- Sc3Sb2 (Pnma): DFT-r2SCAN Sc 3d orbital occupancy per atom 1.9, mean energy of the filled scandium 3d states measured from the Fermi level -1.75 eV, Sb 5s orbital occupancy per atom 1.6, mean energy of the filled antimony 5s states measured from the Fermi level -9.87 eV, Sb 5p orbital occupancy per atom 4.0, mean energy of the filled antimony 5p states measured from the Fermi level -3.07 eV
- orthorhombic Ba₄Hf₃TiO₁₂ (Amm2, #38): DFT-r2SCAN O 2p orbital occupancy per atom 5.1, centre of gravity of the occupied O 2p states with respect to the top of the valence band -1.80 eV
- orthorhombic Ca₃LaIn₂ (Pmc2₁, #26): DFT-r2SCAN In 5p orbital occupancy per atom 3.2, mean energy of the filled indium 5p states measured from the Fermi level -1.05 eV
- orthorhombic YPtZn₂Ga (Imm2, #44): DFT-r2SCAN Y 4d orbital occupancy per atom 2.2, mean energy of the filled yttrium 4d states measured from the Fermi level -2.61 eV, Pt 5d orbital occupancy per atom 9.1, mean energy of the filled platinum 5d states measured from the Fermi level -3.59 eV, Zn 3d orbital occupancy per atom 9.9, mean energy of the filled zinc 3d states measured from the Fermi level -7.56 eV